GaCu2Sr2 (No. 15) / r2SCAN meta-GGA / bare intraband plasma frequency ħω_p: 2.88 eV / lowest principal unscreened plasma frequency: 2.26 eV / lowest volume plasmon energy E_p: 10.23 eV / −ε′/ε″ (633 nm): 0.52 / absorptance averaged over the solar spectrum in the opaque limit: 37 % / light transmittance τ_v of a 10 nm layer: 35 %
AuYLaSi3 (No. 69) / r2SCAN meta-GGA / bare intraband plasma frequency ħω_p: 2.58 eV / lowest principal unscreened plasma frequency: 2.32 eV / lowest volume plasmon energy E_p: 14.70 eV / absorptance averaged over the solar spectrum in the opaque limit: 49 % / light transmittance τ_v of a 10 nm layer: 23 % / energy width ΔE of the hyperbolic window: 0.00 eV
Au5AgMg6 (No. 65) / r2SCAN meta-GGA / bare intraband plasma frequency ħω_p: 8.14 eV / lowest principal unscreened plasma frequency: 8.00 eV / lowest volume plasmon energy E_p: 7.79 eV / −ε′/ε″ (633 nm): 2.0 / absorptance averaged over the solar spectrum in the opaque limit: 14 % / light transmittance τ_v of a 10 nm layer: 23 %
Y6SbAs2P3 (No. 12) / r2SCAN meta-GGA / bare intraband plasma frequency ħω_p: 1.82 eV / lowest volume plasmon energy E_p: 16.09 eV / absorptance averaged over the solar spectrum in the opaque limit: 63 % / light transmittance τ_v of a 10 nm layer: 41 % / energy width ΔE of the hyperbolic window: 0.00 eV / mean interband ε″ (800–2500 nm): 7.1
In2Pd2La (No. 139) / r2SCAN meta-GGA / bare intraband plasma frequency ħω_p: 5.43 eV / lowest principal unscreened plasma frequency: 3.83 eV / lowest volume plasmon energy E_p: 11.23 eV / −ε′/ε″ (633 nm): 0.70 / absorptance averaged over the solar spectrum in the opaque limit: 35 % / light transmittance τ_v of a 10 nm layer: 42 %
La3Zn2Ga4 (C2/m) / r2SCAN meta-GGA / bare intraband plasma frequency ħω_p: 2.60 eV / lowest principal unscreened plasma frequency: 2.01 eV / lowest volume plasmon energy E_p: 12.67 eV / absorptance averaged over the solar spectrum in the opaque limit: 49 % / light transmittance τ_v of a 10 nm layer: 29 % / energy width ΔE of the hyperbolic window: 0.00 eV
PdSr4 (No. 221) / r2SCAN meta-GGA / bare intraband plasma frequency ħω_p: 3.03 eV / lowest volume plasmon energy E_p: 5.16 eV / −ε′/ε″ (633 nm): 1.7 / absorptance averaged over the solar spectrum in the opaque limit: 36 % / light transmittance τ_v of a 10 nm layer: 61 % / mean interband ε″ (800–2500 nm): 29
La3YAl2 (Pmc21) / r2SCAN meta-GGA / bare intraband plasma frequency ħω_p: 1.93 eV / lowest principal unscreened plasma frequency: 1.79 eV / lowest volume plasmon energy E_p: 11.65 eV / −ε′/ε″ (633 nm): 0.23 / absorptance averaged over the solar spectrum in the opaque limit: 39 % / light transmittance τ_v of a 10 nm layer: 21 %
V3TaC2 (No. 74) / r2SCAN meta-GGA / bare intraband plasma frequency ħω_p: 3.87 eV / lowest principal unscreened plasma frequency: 3.65 eV / lowest volume plasmon energy E_p: 22.32 eV / absorptance averaged over the solar spectrum in the opaque limit: 43 % / light transmittance τ_v of a 10 nm layer: 22 % / energy width ΔE of the hyperbolic window: 0.00 eV
Ru6Ta7B8 (No. 175) / r2SCAN meta-GGA / bare intraband plasma frequency ħω_p: 2.51 eV / lowest principal unscreened plasma frequency: 1.69 eV / absorptance averaged over the solar spectrum in the opaque limit: 42 % / light transmittance τ_v of a 10 nm layer: 13 % / mean interband ε″ (800–2500 nm): 35
PtAu (R-3m) / r2SCAN meta-GGA / bare intraband plasma frequency ħω_p: 6.39 eV / lowest principal unscreened plasma frequency: 5.64 eV / −ε′/ε″ (633 nm): 0.87 / absorptance averaged over the solar spectrum in the opaque limit: 27 % / light transmittance τ_v of a 10 nm layer: 25 % / energy width ΔE of the hyperbolic window: 0.00 eV
AuAg3La (No. 11) / r2SCAN meta-GGA / bare intraband plasma frequency ħω_p: 3.94 eV / lowest principal unscreened plasma frequency: 3.40 eV / lowest volume plasmon energy E_p: 8.93 eV / −ε′/ε″ (633 nm): 0.63 / absorptance averaged over the solar spectrum in the opaque limit: 37 % / light transmittance τ_v of a 10 nm layer: 35 %
PtCuZnAl (F-43m) / r2SCAN meta-GGA / bare intraband plasma frequency ħω_p: 8.52 eV / lowest volume plasmon energy E_p: 2.45 eV / width of the transparency window above the plasmon: 0.00 eV / −ε′/ε″ (633 nm): 4.4 / absorptance averaged over the solar spectrum in the opaque limit: 23 % / light transmittance τ_v of a 10 nm layer: 66 %
Pt5RhSc4 (No. 12) / r2SCAN meta-GGA / bare intraband plasma frequency ħω_p: 3.33 eV / lowest principal unscreened plasma frequency: 3.25 eV / lowest volume plasmon energy E_p: 12.09 eV / −ε′/ε″ (633 nm): 0.05 / absorptance averaged over the solar spectrum in the opaque limit: 42 % / light transmittance τ_v of a 10 nm layer: 26 %
AlPdSc2 (No. 123) / r2SCAN meta-GGA / bare intraband plasma frequency ħω_p: 4.08 eV / lowest principal unscreened plasma frequency: 3.63 eV / lowest volume plasmon energy E_p: 13.42 eV / −ε′/ε″ (633 nm): 0.17 / absorptance averaged over the solar spectrum in the opaque limit: 43 % / light transmittance τ_v of a 10 nm layer: 29 %
GaMoNbC (No. 186) / r2SCAN meta-GGA / bare intraband plasma frequency ħω_p: 4.52 eV / lowest principal unscreened plasma frequency: 2.82 eV / lowest volume plasmon energy E_p: 20.45 eV / absorptance averaged over the solar spectrum in the opaque limit: 44 % / light transmittance τ_v of a 10 nm layer: 26 % / energy width ΔE of the hyperbolic window: 0.00 eV
Ti8N5 (No. 115) / r2SCAN meta-GGA / bare intraband plasma frequency ħω_p: 2.84 eV / lowest volume plasmon energy E_p: 14.74 eV / −ε′/ε″ (633 nm): 0.24 / absorptance averaged over the solar spectrum in the opaque limit: 41 % / light transmittance τ_v of a 10 nm layer: 27 % / energy width ΔE of the hyperbolic window: 0.00 eV
Fe3Mg2Ge (No. 194) / r2SCAN meta-GGA / bare intraband plasma frequency ħω_p: 1.52 eV / lowest principal unscreened plasma frequency: 1.35 eV / lowest volume plasmon energy E_p: 16.43 eV / absorptance averaged over the solar spectrum in the opaque limit: 45 % / light transmittance τ_v of a 10 nm layer: 19 % / energy width ΔE of the hyperbolic window: 0.00 eV
Rh2HfEu (No. 123) / r2SCAN meta-GGA / bare intraband plasma frequency ħω_p: 3.67 eV / lowest principal unscreened plasma frequency: 3.46 eV / lowest volume plasmon energy E_p: 11.50 eV / −ε′/ε″ (633 nm): 0.23 / absorptance averaged over the solar spectrum in the opaque limit: 41 % / light transmittance τ_v of a 10 nm layer: 34 %
In2CuZr6 (No. 189) / r2SCAN meta-GGA / bare intraband plasma frequency ħω_p: 3.62 eV / lowest principal unscreened plasma frequency: 1.91 eV / lowest volume plasmon energy E_p: 15.03 eV / −ε′/ε″ (633 nm): 0.15 / absorptance averaged over the solar spectrum in the opaque limit: 45 % / light transmittance τ_v of a 10 nm layer: 27 %
In3Y2Ca2 (No. 166) / r2SCAN meta-GGA / bare intraband plasma frequency ħω_p: 2.55 eV / lowest principal unscreened plasma frequency: 2.43 eV / lowest volume plasmon energy E_p: 11.51 eV / −ε′/ε″ (633 nm): 0.14 / absorptance averaged over the solar spectrum in the opaque limit: 46 % / light transmittance τ_v of a 10 nm layer: 30 %
Sc3TiP4 (Cmmm) / r2SCAN meta-GGA / bare intraband plasma frequency ħω_p: 3.91 eV / lowest principal unscreened plasma frequency: 3.75 eV / lowest volume plasmon energy E_p: 18.19 eV / absorptance averaged over the solar spectrum in the opaque limit: 56 % / light transmittance τ_v of a 10 nm layer: 30 % / energy width ΔE of the hyperbolic window: 0.00 eV
Sn2In2Pd (No. 141) / r2SCAN meta-GGA / bare intraband plasma frequency ħω_p: 5.71 eV / lowest principal unscreened plasma frequency: 4.83 eV / lowest volume plasmon energy E_p: 11.94 eV / −ε′/ε″ (633 nm): 0.70 / absorptance averaged over the solar spectrum in the opaque limit: 23 % / light transmittance τ_v of a 10 nm layer: 15 %
In2Au10Sr (No. 69) / r2SCAN meta-GGA / bare intraband plasma frequency ħω_p: 5.06 eV / lowest principal unscreened plasma frequency: 4.41 eV / −ε′/ε″ (633 nm): 1.2 / absorptance averaged over the solar spectrum in the opaque limit: 27 % / light transmittance τ_v of a 10 nm layer: 31 % / energy width ΔE of the hyperbolic window: 0.00 eV